We ran r2SCAN meta-GGA on Re on Ga's site in beta-Ga2O3 (C2/m) (on the Ga site with 6 O neighbours at a mean 2.00 Å, net spin 0 μB at charge +4 and 1 μB at charge +3, in a metastable form at charge +4) (remark: one charge would lose its carrier to a band; such energies were too low in their lab check) and found that its vertical emission energy for recombination of a conduction band electron with the defect in charge state +4 is 2.26 eV.
We ran HISS on Zr-site Sr in baddeleyite (ZrO2) (total magnetic moment 1 μB for q = -1 and 0 μB for q = -2) (remark: one charge is never the lowest (negative U); such values missed their lab check) and found that its vertical emission energy for recombination of a conduction band electron with the defect in charge state -1 is 2.80 eV and its vertical electron photoionization energy of the defect in charge state -2 is 6.07 eV.
We ran DD-r²SCAN on the H–O complex (H_i–O_i) in baddeleyite-type HfO2 (spin state with total moment 1 μB for defect charge +2 and 0 μB for defect charge +1, metastable form of the defect at charge +2) (remark: the pair isn't bound at some charges; one charge is only metastable; such values missed their lab check) and found that its vertical emission energy for recombination of a conduction band electron with the defect in charge state +2 is 4.73 eV.
When Bi on Ti's site in anatase TiO2 (I41/amd) (net spin 0 μB at charge +1 and 1 μB at charge 0) is calculated with HISS (remark: one charge is never the lowest (negative U); the host also self-traps holes; such values missed their lab check), the vertical emission energy for radiative capture of a hole by the defect in charge state 0 is 2.44 eV.
When the Sn–vacancy complex (Sn_Ga–V_In) in InGaZnO4 (P2/m, no. 10) (cation-ordered structure, In site coordinated by 6 O, average distance 2.19 Å, total magnetic moment 1 μB for q = -1 and 0 μB for q = -2) is calculated with HISS (remark: the same atoms are lower as another defect; such values missed their lab check), the vertical emission energy for recombination of a conduction band electron with the defect in charge state -1 is 0.86 eV, the vertical electron photoionization energy of the defect in charge state -2 is 3.50 eV, the vertical emission energy for radiative capture of a hole by the defect in charge state -2 is 0.54 eV and the optical ionization energy (vertical) for hole detrapping from charge -1 is 3.18 eV.
We ran r2SCAN meta-GGA on Ge-site Ru in tetragonal GeO2 (total magnetic moment 3 μB for q = +1 and 2 μB for q = 0) (remark: such energies were too low in their lab check) and found that its vertical emission energy for recombination of a conduction band electron with the defect in charge state +1 is 1.52 eV and its optical ionization energy (vertical) for hole detrapping from charge +1 is 0.98 eV.
We ran HSE06 hybrid DFT on Si-site vanadium paired with the H interstitial in 4H-SiC (Si_k site, net magnetic moment 1 μB when the charge is -1 and 2 μB when it is -2) (remark: such energies were too low in their lab check) and found that its vertical emission energy for recombination of a conduction band electron with the defect in charge state -1 is 0.30 eV, its vertical electron photoionization energy of the defect in charge state -2 is 1.01 eV, its vertical emission energy for radiative capture of a hole by the defect in charge state -2 is 2.13 eV and its optical ionization energy (vertical) for hole detrapping from charge -1 is 2.84 eV.
When the La–vacancy complex (La_Al–V_O) in corundum (Al2O3) (total magnetic moment 1 μB for q = +1 and 0 μB for q = 0) is calculated with HSE06 hybrid DFT (remark: such energies were too low in their lab check), the vertical emission energy for recombination of a conduction band electron with the defect in charge state +1 is 2.02 eV, the vertical electron photoionization energy of the defect in charge state 0 is 4.86 eV, the vertical emission energy for radiative capture of a hole by the defect in charge state 0 is 3.25 eV and the optical ionization energy (vertical) for hole detrapping from charge +1 is 6.09 eV.
When the C–K complex (C_O–K_i) in low quartz (SiO2) (spin state with total moment 1 μB for defect charge +2 and 2 μB for defect charge +1, metastable form of the defect at charge +1) is calculated with DD-r²SCAN (remark: it has rearranged away from the named sites; such values missed their lab check), the vertical emission energy for recombination of a conduction band electron with the defect in charge state +2 is 2.38 eV, the vertical electron photoionization energy of the defect in charge state +1 is 9.95 eV, the vertical emission energy for radiative capture of a hole by the defect in charge state +1 is 0.63 eV and the optical ionization energy (vertical) for hole detrapping from charge +2 is 8.20 eV.
When a vacancy of Y in cubic Y2O3 (Ia-3) (on the Y site with 6 O neighbours at a mean 2.28 Å, net spin 3 μB at charge +2 and 2 μB at charge +1) is calculated with DD-r²SCAN (remark: the spin is unsure; such values missed their lab check), the vertical emission energy for recombination of a conduction band electron with the defect in charge state +2 is 3.93 eV and the vertical electron photoionization energy of the defect in charge state +1 is 6.66 eV.
When O-site N in hexagonal La2O3 (P-3m1, no. 164) (spin state with total moment 0 μB for defect charge +1 and 1 μB for defect charge 0, metastable form of the defect at charge +1) is calculated with DD-r²SCAN (remark: one charge is never the lowest (negative U); a lower electronic state was found; such values missed their lab check), the vertical emission energy for recombination of a conduction band electron with the defect in charge state +1 is 0.11 eV.
We ran HISS on an O vacancy in ZrSiO4 (I4_1/amd, no. 141) (total magnetic moment 0 μB for q = +2 and 1 μB for q = +1) (remark: one charge is never the lowest (negative U); such values missed their lab check) and found that its vertical emission energy for recombination of a conduction band electron with the defect in charge state +2 is 1.26 eV, its vertical electron photoionization energy of the defect in charge state +1 is 5.88 eV, its vertical emission energy for radiative capture of a hole by the defect in charge state +1 is 1.54 eV and its optical ionization energy (vertical) for hole detrapping from charge +2 is 6.16 eV.